Cu3SbSe4 (I-42m), Pd substituting for Sb, 1 in 4 by PET-OMAD-S (machine-learned potential) -> substitution energy 0.57 eV
tetragonal hafnium zirconium titanium arsenide HfZrTi2As2 (I4mm) by HSE12s -> N(E) within ~0.4 eV of E_F 0.428 states/eV per atom
Nb3Ru (Pm-3n), neutral C interstitial, 32-atom cell, Ru-rich by DFT (PBEsol) -> E_form 1.05 eV
(100)-oriented tetragonal LaPt2B2C surface (I4/mmm), t_film = 7.7 Å by DFT (r2SCAN) -> N(E) within ~0.2 eV of E_F 0.427 states/eV per atom
(100)-oriented monoclinic Cu2InGaSe2Te2 surface (C2), t_film = 5.9 Å by DFT (r2SCAN) -> IP 4.92 eV
orthorhombic strontium calcium gold silicide SrCaAuSi3 (Fmmm) by SG4 -> N(E) within ~0.4 eV of E_F 0.241 states/eV per atom
(10-10)-oriented trigonal intermetallic Co5Pd surface (P-3m1), t_film = 6.6 Å by DFT (LDA) -> vacuum work function 4.81 eV
hexagonal intermetallic CeAgPb (P63mc) by DFT (PBEsol) -> atomic volume 25.1 Å3/atom